Computed values

| Crystal | Space group | System | Theory | Result |
|---|---|---|---|---|
| wurtzite GaN | #186 | scandium at the gallium position next to carbon at the nitrogen position (Sc_Ga–C_N) | DFT (r2SCAN) | transition level above valence band (+3/0) -0.38 eV; transition level above valence band (0/-1) 0.96 eV |
| Ca3Ge4 | #176 | arsenic at the germanium position (As_Ge), site 12i at 0.09 0.35 0.1, in the growth that favours it most | r2SCAN with HSE06 band edges | formation energy with Fermi level at valence band top (charge +1) 0.21 eV; formation energy with Fermi level at valence band top (charge 0) 0.90 eV |
| Ni2ZrSi2 | #139 | (101) face, top layer Zr, then Ni and, on the other side, top layer Ni, then Si | DFT (r2SCAN) | mean surface energy 2.37 J/m²; mean tensile surface stress averaged over directions 0.7 N/m |
| Mg0.889Zn0.111Te | F-43m | random alloy | r2SCAN+rVV10 | mixing energy 6.1 meV/atom; interaction parameter 0.124 eV per shared site; density 3.96 g/cm³; volume above Vegard's law -0.1 % |